Simulation summary

DFT-r2SCAN gives body-centered cubic trisilver phosphate (under uniaxial strain of +0.8% in the [001] direction) an onset of strong absorption (10 per μm) of 4.140 eV, a reflectance at 589 nm of 12.54 %, a refractive index at 589 nm of 2.095, an extinction coefficient at 589 nm of 0.057, a refractive index at 193 nm of 2.012 and an extinction coefficient at 193 nm of 0.947. When unstrained Ag3PO4 (cubic H2_1, P-43n) is measured, the refractive index is 1.975 (at 589 nm).

DSH gives LiAlSe2 (lithium aluminum diselenide) (space group No. 8) an onset of strong absorption (10 per μm) of 4.570 eV, a reflectance at 589 nm of 14.49 %, a refractive index at 589 nm of 2.229, an extinction coefficient at 589 nm of 0.000, a refractive index at 193 nm of 3.347 and an extinction coefficient at 193 nm of 1.456.

DFT-r2SCAN gives Cs3H2F (space group I4/mmm) an onset of strong absorption (10 per μm) of 4.113 eV, a reflectance at 589 nm of 7.326 %, a refractive index at 589 nm of 1.742, an extinction coefficient at 589 nm of 0.000, a refractive index at 193 nm of 1.638 and an extinction coefficient at 193 nm of 0.410.

HSE06+D3(BJ) predicts that ScBiSb2S3Te3 (space group Pm) (remark: doubtful) has an onset of strong absorption (10 per μm) of 1.685 eV.

SCAN0 predicts that Na2MgIBr3 (space group Immm) (at 1.5 GPa) has an onset of strong absorption (10 per μm) of 6.587 eV, a reflectance at 589 nm of 6.980 %, a refractive index at 589 nm of 1.718, an extinction coefficient at 589 nm of 0.000, a refractive index at 193 nm of 2.173 and an extinction coefficient at 193 nm of 0.104.

vdW-DF2 predicts that InB4P3Sb2 (space group No. 160) (remark: doubtful: so small a gap may close between the k-points) has an onset of strong absorption (10 per μm) of 2.112 eV, a reflectance at 589 nm of 37.95 %, a refractive index at 589 nm of 4.154, an extinction coefficient at 589 nm of 0.459, a refractive index at 193 nm of 1.442 and an extinction coefficient at 193 nm of 2.782.

DFT-r2SCAN gives Cu3KRb2P2 (space group No. 166) an onset of strong absorption (10 per μm) of 2.062 eV, a reflectance at 589 nm of 34.79 %, a refractive index at 589 nm of 3.751, an extinction coefficient at 589 nm of 0.659, a refractive index at 193 nm of 1.413 and an extinction coefficient at 193 nm of 1.487.

DFT-r2SCAN gives CaGeSe2 (space group No. 227) an onset of strong absorption (10 per μm) of 2.557 eV, a reflectance at 589 nm of 34.55 %, a refractive index at 589 nm of 3.850, an extinction coefficient at 589 nm of 0.065, a refractive index at 193 nm of 0.508 and an extinction coefficient at 193 nm of 2.275.

DFT-r2SCAN gives CuSrSeF (space group No. 129) an onset of strong absorption (10 per μm) of 3.008 eV, a reflectance at 589 nm of 20.31 %, a refractive index at 589 nm of 2.637, an extinction coefficient at 589 nm of 0.096, a refractive index at 193 nm of 2.784 and an extinction coefficient at 193 nm of 1.063.

HLE17 predicts that Pd3Ti3GeSi2 (space group No. 44) has an onset of strong absorption (10 per μm) of 1.151 eV, a reflectance at 589 nm of 55.40 %, a refractive index at 589 nm of 3.781, an extinction coefficient at 589 nm of 3.325, a refractive index at 193 nm of 1.044 and an extinction coefficient at 193 nm of 2.365.

DFT-PBEsol gives ordered Sc0.25Al0.75N (space group No. 38) (ordered C2 structure) an onset of strong absorption (10 per μm) of 3.957 eV, a reflectance at 589 nm of 18.30 %, a refractive index at 589 nm of 2.495, an extinction coefficient at 589 nm of 0.000, a refractive index at 193 nm of 2.326 and an extinction coefficient at 193 nm of 1.458.

DFT-r2SCAN predicts that GaZnSiN3 (space group No. 9) has an onset of strong absorption (10 per μm) of 4.935 eV, a reflectance at 589 nm of 15.00 %, a refractive index at 589 nm of 2.264, an extinction coefficient at 589 nm of 0.000, a refractive index at 193 nm of 2.781 and an extinction coefficient at 193 nm of 0.964.

TASK predicts that LaSeO (space group Cmce) (on the lattice of LaSO) has an onset of strong absorption (10 per μm) of 2.777 eV, a reflectance at 589 nm of 21.61 %, a refractive index at 589 nm of 2.737, an extinction coefficient at 589 nm of 0.010, a refractive index at 193 nm of 2.231 and an extinction coefficient at 193 nm of 0.787.

SOGGA11-X gives Ag3LiNaKP2 (space group No. 160) an onset of strong absorption (10 per μm) of 2.940 eV, a refractive index at 589 nm of 2.935, a refractive index at 193 nm of 1.553 and an extinction coefficient at 193 nm of 2.017.

DFT (LDA) predicts that In2Te3 (space group I41md) has an onset of strong absorption (10 per μm) of 2.016 eV, a reflectance at 589 nm of 32.84 %, a refractive index at 589 nm of 3.590, an extinction coefficient at 589 nm of 0.562, a refractive index at 193 nm of 1.175 and an extinction coefficient at 193 nm of 2.014.

DFT-HSE06 gives ordered Al0.75Ga0.25O (space group No. 5) an onset of strong absorption (10 per μm) of 3.712 eV, a reflectance at 589 nm of 11.02 %, a refractive index at 589 nm of 1.994, an extinction coefficient at 589 nm of 0.000, a refractive index at 193 nm of 1.756 and an extinction coefficient at 193 nm of 0.641.

r²SCAN+rVV10 gives SnO (tin(II) oxide) (space group No. 29) (under uniaxial strain of +3% in the [100] direction) an onset of strong absorption (10 per μm) of 2.964 eV, a reflectance at 589 nm of 23.46 %, a refractive index at 589 nm of 2.877, an extinction coefficient at 589 nm of 0.066, a refractive index at 193 nm of 1.546 and an extinction coefficient at 193 nm of 1.221. Experimentally, unstrained SnO (P4/nmm) has a refractive index of 2.78 (at 589 nm).

DFT-HSE06 predicts that NiBaSe2O8 (space group No. 148) (remark: doubtful: the result may have an error that comes from the set-up or the analysis) has an onset of strong absorption (10 per μm) of 7.012 eV, a reflectance at 589 nm of 7.655 %, a refractive index at 589 nm of 1.765, a refractive index at 193 nm of 2.063 and an extinction coefficient at 193 nm of 0.015.

evGW0@r²SCAN predicts that SnAg2SrS3Se (space group No. 4) has an onset of strong absorption (10 per μm) of 2.863 eV, a reflectance at 589 nm of 21.78 %, a refractive index at 589 nm of 2.750, an extinction coefficient at 589 nm of 0.021, a refractive index at 193 nm of 2.353 and an extinction coefficient at 193 nm of 1.695.

DFT-HSE06 gives PbGe3Te4 (space group No. 6) (remark: doubtful: the cells may differ in a second way, such as a distortion that only some of them made, so their differences needn't come from the stated change) an onset of strong absorption (10 per μm) of 1.353 eV, a reflectance at 589 nm of 53.93 %, a refractive index at 589 nm of 5.127, an extinction coefficient at 589 nm of 2.641, a refractive index at 193 nm of 1.169 and an extinction coefficient at 193 nm of 2.207.

TASK gives NiRbO6I (space group No. 149) (at 6 GPa) an onset of strong absorption (10 per μm) of 2.135 eV, a reflectance at 589 nm of 24.86 %, a refractive index at 589 nm of 2.930, an extinction coefficient at 589 nm of 0.393, a refractive index at 193 nm of 1.096 and an extinction coefficient at 193 nm of 0.845.

PBE0 predicts that Be4HgS5 (space group No. 82) has an onset of strong absorption (10 per μm) of 5.107 eV, a reflectance at 589 nm of 15.86 %, a refractive index at 589 nm of 2.324, an extinction coefficient at 589 nm of 0.000, a refractive index at 193 nm of 2.371 and an extinction coefficient at 193 nm of 0.318.

DFT-HSE06 gives ε-bismuth sesquioxide (under uniaxial strain of +1% in the [100] direction) an onset of strong absorption (10 per μm) of 4.125 eV, a reflectance at 589 nm of 15.73 %, a refractive index at 589 nm of 2.314, an extinction coefficient at 589 nm of 0.000, a refractive index at 193 nm of 2.458 and an extinction coefficient at 193 nm of 1.539. When unstrained Bi2O3 (P21/c) is measured, the refractive index is 2.45 (at 589 nm).

TASK gives ScCuS2O8 (space group C2/m) an onset of strong absorption (10 per μm) of 6.153 eV, a reflectance at 589 nm of 5.773 %, a refractive index at 589 nm of 1.633, an extinction coefficient at 589 nm of 0.000, a refractive index at 193 nm of 2.053 and an extinction coefficient at 193 nm of 0.521.

revM06 gives SrPO3 (space group I4/mmm) an onset of strong absorption (10 per μm) of 5.591 eV, a reflectance at 589 nm of 12.63 %, a refractive index at 589 nm of 2.103, an extinction coefficient at 589 nm of 0.000, a refractive index at 193 nm of 2.074 and an extinction coefficient at 193 nm of 0.811.

MN15-L predicts that Cd3MgSeTe3 (space group No. 156) (-3.6% isotropic strain within the (0001) plane) has an onset of strong absorption (10 per μm) of 2.870 eV, a reflectance at 589 nm of 23.75 %, a refractive index at 589 nm of 2.894, an extinction coefficient at 589 nm of 0.130, a refractive index at 193 nm of 1.673 and an extinction coefficient at 193 nm of 2.229.

DFT-PBEsol predicts that BaSrLaBiO6 (space group Cm) (on the lattice of BaSrLaTaO6) has an onset of strong absorption (10 per μm) of 3.013 eV, a reflectance at 589 nm of 16.80 %, a refractive index at 589 nm of 2.389, an extinction coefficient at 589 nm of 0.000, a refractive index at 193 nm of 3.038 and an extinction coefficient at 193 nm of 1.245.

rev-vdW-DF2 gives ordered In0.5Ga0.5Cl3 (space group No. 5) an onset of strong absorption (10 per μm) of 3.939 eV, a reflectance at 589 nm of 12.38 %, a refractive index at 589 nm of 2.086, an extinction coefficient at 589 nm of 0.000, a refractive index at 193 nm of 2.351 and an extinction coefficient at 193 nm of 0.486.

DFT-r2SCAN predicts that CsMgZn3As3 (space group Pmm2) (on the lattice of CsCdZn3As3) has an onset of strong absorption (10 per μm) of 2.262 eV, a reflectance at 589 nm of 34.13 %, a refractive index at 589 nm of 3.781, an extinction coefficient at 589 nm of 0.325, a refractive index at 193 nm of 0.977 and an extinction coefficient at 193 nm of 2.105.

HSE12 gives BaBF5 (space group No. 31) an onset of strong absorption (10 per μm) of 11.24 eV, a reflectance at 589 nm of 3.094 %, a refractive index at 589 nm of 1.427, an extinction coefficient at 589 nm of 0.000, a refractive index at 193 nm of 1.481 and an extinction coefficient at 193 nm of 0.000.

rev-vdW-DF2 predicts that CuC2N3 (copper(I) dicyanamide) (space group No. 63) (+1.2% shear deformation between [001] and [100]) has an onset of strong absorption (10 per μm) of 2.616 eV, a reflectance at 589 nm of 19.25 %, a refractive index at 589 nm of 2.563, an extinction coefficient at 589 nm of 0.000, a refractive index at 193 nm of 1.503 and an extinction coefficient at 193 nm of 1.272.

mBJ predicts that rock-salt stannous telluride (space group No. 225) (under uniaxial strain of +0.5% in the [111] direction) has an onset of strong absorption (10 per μm) of 0.816 eV, a reflectance at 589 nm of 72.86 %, a refractive index at 589 nm of 3.047, an extinction coefficient at 589 nm of 5.341, a refractive index at 193 nm of 1.509 and an extinction coefficient at 193 nm of 1.712. In experiments on unstrained SnTe (Fm-3m), the refractive index is 6.5 (at 1000 nm, 298 K).